Task: estimate the optB88-vdW//rev-vdW-DF2 result for the reaction Ru(tmm)* + O* → Ru* + CH2C(CH2)CH2O* on Ru(0001) (tmm: trimethylenemethane) (remark: this method puts whole depositions too far uphill).
Answer: ΔE_rxn (species adsorbed separately) 0.86 eV

Task: estimate the r2SCAN+rVV10 result for the reaction Cl* + H* → HCl(g) (recombinative desorption) at neighbouring atoms of two dimers in one row (Si-Cl and Si-H) on otherwise clean Ge(001)-2×1, with its top layer of Si (2.56 nm² cell) (remark: not checked against measurements; a state with two lone dangling bonds may have a lower, spin-polarized form).
Answer: reaction energy with products at infinite separation 2.83 eV, reaction energy, final state = products on the surface before desorption 2.48 eV and product desorption energy 0.35 eV

Task: estimate the rev-vdW-DF2 result for the reaction SiH2I* → SiH2* + I* on Mo/Si-terminated tetragonal MoSi2(110) (remark: not checked against measurements).
Answer: ΔE_rxn (species adsorbed separately) -0.40 eV

Q: What does optB88-vdW//rev-vdW-DF2 give for the reaction CH2OH* → CHOH* + H* on Al/Ir-terminated IrAl(110) (remark: not checked against measurements)?
A: The ΔE_rxn (species adsorbed separately) is -0.18 eV.

Task: estimate the rev-vdW-DF2//r2SCAN+rVV10 result for the reaction C2H5S* → C2H4 + SH* at a full inhibitor layer of ethanethiol (bound by EtSH → C2H5S* + ½ H2; 6.1 per nm²) on bare W(110) (1.48 nm² cell) (remark: r2SCAN+rVV10 missed its lab check on layers' densities and losses).
Answer: energy of reaction to the separated products 1.26 eV

Q: What does rev-vdW-DF2 give for the reaction H2* + Cl* → HCl* + H* on Rh(111) precovered with 6.0 I per nm² (A = 1.01 nm²) (remark: not checked against measurements)?
A: The ΔE_rxn (species adsorbed separately) is 0.30 eV.

Q: What does ωB97M-V//r2SCAN+rVV10 give for the reaction OctSH → C8H17S* + H* (by S-H scission, opening one of the surface's Si-O bonds; OctSH = 1-octanethiol) on amorphous SiO₂ surface with an OH density of 4.1 nm⁻² (supercell area of 2.90 nm²) (remark: not checked against measurements; one patch of a glass that a learned potential made; the slab has a lower form)?
A: The E(adsorbed products) − E(separated reactants), with the surface annealed is -0.37 eV.

Task: estimate the RPBE//rev-vdW-DF2 result for the TiSi(210) surface reaction TiI₃* → TiI₂* + I* (Si-terminated slab, cell edges b < c < a) (remark: this method puts whole depositions too far uphill).
Answer: ΔE_rxn (species adsorbed separately) 0.46 eV